At the rSCAN level, BaSrB2S5 in P1 (remark: doubtful: it includes the strain energy of another functional's geometry) shows a Sr2B2S5–Ba2B2S5 mixing energy (P1 endmembers as reference) of 17.46 meV atom⁻¹.